Computed values

According to r2SCAN-D4//ωB97X-D3(BJ), the gas-phase dissociative electron attachment e⁻ + Si(NH2)(OMe)3 → Si(OMe)3 + NH2⁻ (remark: not checked against measurements) has a thermochemical threshold at 0 K of 4.08 eV.
At the HSE level, a mercury dopant on a hafnium site in monoclinic hafnia (net spin 0 μB at charge 0 and 1 μB at charge -1) (remark: a lower electronic state was found; one vibration describes it poorly; such values missed their lab check) shows a Huang–Rhys factor in charge state 0, starting from the geometry of charge state -1 of 19, a ħω_eff, charge state q = 0, along the 0/-1 configuration coordinate of 74 meV, a Huang–Rhys factor in charge state -1, starting from the geometry of charge state 0 of 130 and a ħω_eff, charge state q = -1, along the 0/-1 configuration coordinate of 31 meV.
According to GGA-PBEsol, Ge-doped polar orthorhombic Hf0.5Zr0.5O2 (Pca2₁) with Ge on 3.12% of cation sites (stress-free, one quasi-random Zr16Hf15GeO64 cell, uniform polarization reversal with the polar and spacer layers swapping roles) (remark: the same calculation in r2SCAN+rVV10 missed its lab check; another path to the same state is lower; real films switch at far lower fields) has an Ec (intrinsic, max. path slope, forward) of 14.5 MV/cm and an ideal coercive field from the steepest point of the switching energy profile, backward of 14.4 MV/cm.
At the HSE06 + transition-state theory with a kT/h prefactor level, near-interface oxygen vacancy in a-SiO2/a-InGaZnO4 (1.3 Å into the amorphous InGaZnO4 from interface 1, total charge +1, reaction: H in the O vacancy → the vacancy + H on a nearby anion) (remark: one path at one site in one model; not checked against measurements) shows a log10(kf/s⁻¹) with zero-point energy correction at 125 °C of -5.4 and a log10(kf/s⁻¹) with zero-point energy correction at 400 °C of 2.3.
At the LC-ωPBE level, an As dangling bond (backed by one As, one Ga and one In) near the interface of Al2O3 on As-terminated In0.5Ga0.5As(001) (1.3 Å into the In0.5Ga0.5As from interface 1, the upper As-terminated (001) face of In0.5Ga0.5As against Al2O3, total charge 0, reaction: As• + HF → As-F + H) (remark: one path at one site in one model; the dangling bond's spin starts on another atom; the released atom ends up bonded, not free; an end point may not be fully relaxed; may include a change elsewhere in the stack; more than one step, with one saddle converged; the path dips below its start; not checked against measurements) shows an Ea,fwd of 1.47 eV.
At the r2SCAN+rVV10 level, clean AlN(10-10) with adsorbed GeH4 (coverage 1.08 per nm², intact) (remark: at best metastable, as a reacted form is lower in r2SCAN+rVV10) shows a deformation energy of the surface of 0.05 eV, a molecular deformation energy on adsorption of 0.07 eV, an interaction energy between the distorted adsorbate and distorted surface of -0.69 eV, a nonlocal dispersion contribution to the adsorption energy of -0.18 eV, an adsorption-induced change in zero-point energy of 0.04 eV and a harmonic wavenumber of the highest-frequency adsorbate mode of 2221 cm^-1.
At the r2SCAN+rVV10 level, the reaction Mo(C6H6)2 → Mo(C6H6)* + C6H6 on amorphous Al2O3 with 7.2 OH/nm² (1.11 nm² cell) (remark: not checked against measurements; a structure isn't fully relaxed; one patch of a glass that a learned potential made; other bonds change too; the slab has a lower form) shows a reaction energy between isolated reactants and isolated products of 0.82 eV.
According to DFT-LDA, substitutional Mn on Al sites at the Σ3 (111)[1-10] STGB in CsCl-structured NiAl (7.04 solute atoms per nm²) has a m_Mn, magnetic moment of the Mn solute of 3.29 Bohr magnetons.